## a-In–Ga–Zn–O with cation ratio In:Ga:Zn = 1:3:6, metal with a share of the trapped electrons at interstitial H (charge -1; with two electrons trapped on metals)
r2SCAN ΔSCF results
remark: not checked against measurements; a learned potential made the glass; some sites may ionize in a larger cell; most sites include a lasting rearrangement of the glass; most sites are probably less stable than at charge +1
1-standard-deviation spread of the In 3d XPS chemical shift over the 17 sites at which that atom is indium: 0.27 eV
1-standard-deviation spread of the Zn 2p XPS chemical shift over the 29 sites at which that atom is zinc: 0.32 eV

## a-In–Ga–Zn–O with cation ratio In:Ga:Zn = 1:3:2, metal with a share of the trapped electrons at interstitial H (charge -1; with two electrons trapped on metals)
HSE06 ΔSCF on r2SCAN geometries results
remark: not checked against measurements; a learned potential made the glass; some sites may ionize in a larger cell; some sites include a lasting rearrangement of the glass; most sites are probably less stable than at charge +1
1-standard-deviation spread of the In 3d XPS chemical shift over the 27 sites at which that atom is indium: 0.32 eV

## amorphous InGaZnO4 (cooled at 3 K/ps), nearest metal to an H on metal at interstitial H (charge -1)
HSE06 ΔSCF on r2SCAN geometries results
remark: not checked against measurements; a learned potential made the glass; most sites include a lasting rearrangement of the glass; most sites probably have a lower form
1-standard-deviation spread of the In 3d XPS chemical shift over the 8 sites at which that atom is indium: 0.32 eV

## a-In–Ga–Zn–O with cation ratio In:Ga:Zn = 10:1:1, nearest metal to an H on metal at an O vacancy holding one H (charge +1)
HSE06 ΔSCF on r2SCAN geometries results
remark: not checked against measurements; a learned potential made the glass
1-standard-deviation spread of the In 3d XPS chemical shift over the 15 sites at which that atom is indium: 0.18 eV

## amorphous ternary oxide containing indium and gallium in a mole ratio of 3 to 1, nearest metal to an H on metal at interstitial H (charge -1)
LAK ΔSCF on r2SCAN geometries results
remark: not checked against measurements; a learned potential made the glass; some sites may ionize in a larger cell; some sites aren't minima in HSE06; some sites include a lasting rearrangement of the glass; most sites probably have a lower form
1-standard-deviation spread of the In 3d XPS chemical shift over the 26 sites at which that atom is indium: 0.26 eV

## amorphous In₂O₃, metal with a share of the trapped electrons at interstitial H (charge -1; with two electrons trapped on metals)
r2SCAN ΔSCF results
remark: not checked against measurements; a learned potential made the glass; most sites may ionize in a larger cell; some sites aren't minima in HSE06; most sites include a lasting rearrangement of the glass; most sites are probably less stable than at charge +1
1-standard-deviation spread of the In 3d XPS chemical shift over the 63 sites at which that atom is indium: 0.21 eV